Computed values

Within r2SCAN ΔSCF on r2SCAN+rVV10 geometries, an N atom (bonded to 2 C and Ti; one of 2 alike) of intact adsorbed Ti(NMe2)4 on bare non-crystalline InGaZnO4 (coverage 0.86 per nm²) (remark: its lab check passed, but had no case like this; one small patch, and a learned potential made the glass; at best metastable, as a reacted form is lower) is found to have a binding energy Eb of the nitrogen 1s level with respect to the vacuum level of the surface without adsorbates (calibrated to one measured line) of 403.45 eV.
A surface N atom (bonded to 2 H and Si, and to In of the adsorbate; donating 2 H bonds to N; 0.1 Å below the adsorbate-free surface's top heavy atom) beside intact adsorbed InCl3 on Si3N4(0001) (β phase, NH2: 6.0 nm⁻², NH: 6.0 nm⁻²) (coverage 0.67 per nm²) was studied in r2SCAN ΔSCF on r2SCAN+rVV10 geometries (remark: its lab check passed, but had no case like this), where its binding energy Eb of the nitrogen 1s level with respect to the vacuum level of the surface without adsorbates (calibrated to one measured line) equals 402.86 eV, its ΔEB(N 1s) relative to the substrate line equals 2.44 eV, its N 1s BE shift from the substrate line (initial-state part only) equals 2.02 eV and its final-state (screening) contribution to the N 1s binding energy shift from the substrate line equals 0.42 eV.
Within PBEsol ΔSCF on r2SCAN geometries, the mean line of the regular N atoms inside the electrode in a stack of TiN(001)/a-Al2O3/TiN(001) stack (remark: one small model of the interface; the stack has a lower, rebuilt form) is found to have a N 1s BE (vs. EF, calibrated to one measured line) of 397.37 eV.
An N atom (in C10H31N5Ta, which has no bond to the surface; bonded to 2 C and Ta; N-C 1.45 Å, N-Ta 1.99 Å; one of 3 alike) of reacted Ta(NMe2)5 (turned into C10H31N5Ta (with H from the slab, with no bond to the surface)) on H-covered Ru(0001) (θ = 1 ML, fcc sites) (coverage 0.99 per nm²) was studied in PBEsol ΔSCF on r2SCAN+rVV10 geometries (remark: its lab check passed, but had no case like this; other products may be lower; the hole is probably overscreened in this small cell; a charge-transfer final state, so the main line may lie higher), where its N 1s BE (vs. EF, one-point calibration to experiment) equals 400.06 eV.
Within LAK ΔSCF on r2SCAN geometries, an added N atom (bonded to 3 Ti at 2.08 to 2.27 Å and 2 Hf at 2.14 to 2.30 Å; 1.4 Å outside the electrode's outer plane that the polarization points away from) at N on O's site (1.4 Å outside the electrode's outer plane that the polarization points away from) in a stack of orthorhombic Hf0.5Zr0.5O2 capacitor with TiN(111) electrodes (remark: atoms' shifts narrowly missed their lab check; one small model of the interface; the stack's own moments are left out) is found to have a N 1s BE (vs. EF, calibrated to one measured line) of 396.76 eV and a N 1s BE shift vs. the mean BE inside the defect-free electrode of -0.23 eV.
Within HSE06 ΔSCF on r2SCAN+rVV10 geometries, an N atom (bonded to H and 2 Si, and to Al of the surface) of intact adsorbed SiMe3(NHSiMe3) on Al2O3(0001) (α phase, clean surface) (coverage 0.73 per nm²) (remark: its lab check passed, but had no case like this) is found to have a binding energy Eb of the nitrogen 1s level with respect to the vacuum level of the surface without adsorbates (calibrated to one measured line) of 404.42 eV.
An N atom (in C6H18HfN3; bonded to 2 C and Hf, and to In of the surface) of the adsorbed product of the step Hf(NMe2)4 → Hf(NMe2)3* + NMe2* on bare InP (110) substrate (coverage 0.68 per nm²) was studied in r2SCAN ΔSCF on r2SCAN+rVV10 geometries (remark: its lab check passed, but had no case like this; the product may have lower forms), where its binding energy Eb of the nitrogen 1s level with respect to the vacuum level of the surface without adsorbates (calibrated to one measured line) equals 403.61 eV.
Within HSE06 ΔSCF on r2SCAN+rVV10 geometries, an N atom (in C11H24HfN3; bonded to 2 C and Hf; N-C 1.44 to 1.45 Å, N-Hf 2.04 Å) of reacted HfCp(NMe2)3 (turned into C11H24HfN3 (with H from the slab, on O)) on hydroxylated monoclinic ZrO2(-111) surface (4.5 bridging OH/nm²) (coverage 0.75 per nm²) (remark: its lab check passed, but had no case like this; other products may be lower) is found to have a binding energy Eb of the nitrogen 1s level with respect to the vacuum level of the surface without adsorbates (calibrated to one measured line) of 402.46 eV.